Computed values

DyThNi4 (space group Pmmm); r²SCAN (remark: 4f moments left out; the magnetic order is undecided); FM stabilisation energy against the most favourable competing order: -2.3 meV per magnetic atom
MgZn2Se3 (space group Cc); derived from DFT (r²SCAN); energy gap E_g of the r²SCAN calculation used as input to G₀W₀: 2.36 eV
monoclinic copper germanium sulfide, (010) face; r²SCAN+rVV10; surface formation energy: 0.64 J/m²
Cu3TaTe4 (space group P-43m); r²SCAN+rVV10; calculated smallest direct band-gap energy E_g,dir: 1.75 eV
Mn2FeCr3O8 (space group R-3m); derived from the RPA on the spins' coupling (on r²SCAN+U's orbitals); RPA stabilization energy of the lowest antiferro- or ferrimagnetic order over FM: 62 meV per magnetic atom
Y3Ni3Ga8 (space group Immm), (001) face, without spin polarization; r²SCAN; E_vac − E_F: 3.62 eV
Cr5Si (space group Cmmm); r²SCAN; total magnetic moment per atom: 0.00 μB/atom
AgCu2PSe4 (space group I-42m); r²SCAN; shear modulus of elasticity: 20 GPa; Young's modulus E: 54 GPa
ScSe5 (space group Cmcm); r²SCAN; volumetric mass density: 4.52 g/cm^3; decomposition energy (negative if stable): 130 meV atom⁻¹; cohesive energy per atom: 3.47 eV/atom; electronic DOS g(E_F): 0.23 per eV per atom
Fe3Sn2Ge3 (space group P-1); r²SCAN; bulk modulus B: 77 GPa
AgInI4 (space group P2/c), (11-1) face; r²SCAN+rVV10; surface formation energy: 0.17 J/m²
MgNiGe2O6 (space group R3); r²SCAN+U; formation enthalpy: -2.05 eV/atom
CuZrTiS4 (space group Imma); PBEsol+DMFT at 600 K with a fixed double counting; magnetic-ion PDOS normalized to the total DOS at the poorer DMFT gap edge (0 when the gap is absent or determined by a wide band): 0.00 %
SnIrO4 (space group Cmmm); r²SCAN; total magnetic moment per atom: 0.00 μB/atom
Na3BrCl2 (space group P-3m1), (10-12) face; r²SCAN; IP: 6.40 eV
MnFe2B4 (space group Immm); PBEsol; bulk modulus B: 305 GPa